Computed values

crystal  symmetry  case  method  remark  result
CsCl-type LaAg  Pm-3m  r2SCAN structure  PBEsol + Boltzmann transport with a constant relaxation time  the same calculation in r2SCAN missed its lab check on Hall coefficients for a constant mean free path; the lattice has imaginary phonons at 295 K in one or more functionals  initial slope dρ_H/dB of the ordinary Hall resistivity at 295 K (negative if electron-like) 1.35 ×10⁻¹⁰ m³/C
Ag1 In1 Li2  F-43m, cubic  -  r2SCAN + Boltzmann transport  this method missed its lab check  EMFP at 295 K (ρλ product / phonon-limited resistivity) 12.4 nm; current-weighted electron MFP at 295 K 13.0 nm
the reaction HI* + F* → HF* + I* on W(110)  -  -  harmonic transition-state theory on r2SCAN+rVV10//rev-vdW-DF2  the same calculation in rev-vdW-DF2 missed its lab check on barriers  log10(k_f/s⁻¹) at 200 °C, per site at unit coverages 11.8; log10(k_f/s⁻¹) at 300 °C, per site at unit coverages 12.0; log10(k_f/s⁻¹) at 400 °C, per site at unit coverages 12.1; log10(k_rev/s⁻¹) at 300 °C, per site at unit coverages 4.4
gaseous W(CO)3  -  name: tricarbonyltungsten  B2GP-PLYP-D3(BJ)//ωB97X-D3(BJ)  not checked against measurements  vertical IE 8.28 eV; adiabatic ionisation energy 8.22 eV; electron affinity (vertical) 1.75 eV; electron affinity E(optimized neutral) − E(optimized anion) 1.85 eV; vertical detachment energy of the anion 1.86 eV
amorphous 2:1:1 indium-gallium-zinc oxide  -  O atom (neighbours Ga at 1.87 Å (which has 4 O), Ga at 1.92 Å (4 O), In at 2.15 Å (6 O)), defect-free, melt-quenched sample 7  HSE06 ΔSCF on r2SCAN geometries  not checked against measurements; a learned potential made the glass  O 1s chemical shift in binding energy, referenced to the average of all O sites in the defect-free film 0.37 eV
the gas-phase dissociative ionization e⁻ + CF3SH → CF3S + H⁺ + 2 e⁻  -  parent molecule: trifluoromethanethiol  B2GP-PLYP-D3(BJ)//ωB97X-D3(BJ)  not checked against measurements  thermochemical reaction threshold ΔE(0 K) 17.32 eV
α-PbO2-type TiO2 with 1 Be for Ti and 2 F for O in 16 formula units  -  lowest arrangement found, stress-free  GGA-PBEsol  the same calculation in r2SCAN+rVV10 missed its lab check; the rutile cell is partly reconstructed; the rutile cell can't hold a distortion that may lower it; the α-PbO2-type cell is partly reconstructed; these methods wrongly put other TiO2 phases below rutile; the α-PbO2-type cell's phonons weren't tested  energy relative to rutile -4.8 meV per formula unit
reaction HfI4(cr) = HfI4(g)  -  chain polymer in C2/c, Z(primitive) = 4  rev-vdW-DF2  this method missed its lab check on differences between like compounds  zero-point energy difference (gas − solid) -1.5 kJ mol⁻¹
Si(100)-(2×1), with one F on each dimer atom  -  etch step (*Ge)(*Si)SiF2 + HF(g) → (*Ge)SiF3 + *SiH (HF breaking the Si-Si back bond; once the site has reacted with 1 F2; Ge in place of one of the site's Si neighbours), 1.18 nm² cell  transition-state theory on HSE06-D3(BJ)//r2SCAN+rVV10 with a CCSD(T) cluster correction  r2SCAN+rVV10 missed its lab check on barriers  base-10 logarithm of the reaction rate in s⁻¹ per unoccupied site, starting from the gaseous reactant at 1 Torr and 25 °C -21.1; base-10 logarithm of the reaction rate in s⁻¹ per unoccupied site, starting from the gaseous reactant at 1 Torr and 250 °C -10.8; base-10 logarithm of the reaction rate in s⁻¹ per unoccupied site, starting from the gaseous reactant at 1 Torr and 600 °C -5.3; base-10 logarithm of the first-order rate constant in s⁻¹ for reaction of the adsorbed reactant at 25 °C -14.9; base-10 logarithm of the first-order rate constant in s⁻¹ for reaction of the adsorbed reactant at 250 °C -3.2
substrate-free (100) film of beta-Ga2O3 (C2/m) made up of 6 cationic layers  -  2×1 slab with NH3 adsorbed on both sides, 1 per 35 Å² on each, indexed to a 12.2 × 3.0 × 5.8 Å cell  one-shot HSE06 on r2SCAN+rVV10 orbitals and geometries  not checked against measurements  specific surface energy (mean of both faces, relative to the crystal and free NH3 at 0 K) 0.23 J m⁻²; energy relative to the bulk β (C2/m) phase and free NH3 at 0 K 42.9 meV per cation; [E(slab + n NH3) − E(bare slab) − n E(NH3)]/n -0.673 eV
amorphous InGaZnO4 (cooled at 3 K/ps)  -  O vacancy (charge +1; the missing O was bonded to 1 In and 2 Ga; nearest metals Ga at 1.8 Å, Ga at 2.0 Å, In at 2.5 Å, In at 3.2 Å and Ga at 3.7 Å)  r²SCAN  not checked against measurements; a learned potential made the glass; this form is never the stable one in HSE06  standard deviation of the full EPR spectrum due to In, Ga and H hyperfine splittings 46.1 mT; rms width of the whole ESR spectrum from In, Ga and H hyperfine coupling with the dominant nucleus omitted 22.3 mT; effective fraction of the ~170-atom cell over which the spin is delocalised (participation ratio) 0.051
CH3C(CH)OH adsorbed on Ru(10-15)  -  -  r2SCAN+rVV10//rev-vdW-DF2  the same calculation in rev-vdW-DF2 missed its lab check  energy of formation from CH4(g), H2O(g) and H2(g) 2.02 eV